Computed values

Formula; System; Functional; Result
baddeleyite-type HfO2; W at the Hf position next to Mg at the Hf position (W_Hf–Mg_Hf), charge -2, spin 1, about C1 symmetry, nucleus: Hf with 7 O at 2.04 to 2.25 Å, 3.42 Å from the atom with the most spin; DD-PBE0 on HSE06 geometries; atomic spin population (Voronoi partitioning) 0.006 electrons
4H-SiC; vanadium at the Si position next to Si on the C site, 4H polytype, charge +2, spin 1/2, on the hexagonal site of C and the hexagonal site of Si, about Cs symmetry, nucleus: Si with 4 C at 1.88 to 1.90 Å, 3.59 Å from the atom with the most spin, mean of 2 alike; HSE06; "atomic spin population (Voronoi partitioning) 0.005 electrons; s contribution to the site's PAW-sphere spin magnetisation 0.001 electrons; p-orbital spin population in the atom's PAW sphere 0.002 electrons"